DFT results

Compound & Space group & Method & Absorption of a small sphere in water (400 to 700 nm) [μm²/μm³] & Absorption of a small sphere in water (700 to 1350 nm) [μm²/μm³] \\
\hline
NiRuIn2 & P4/mmm & DFT-r2SCAN & 21 & 6.0 \\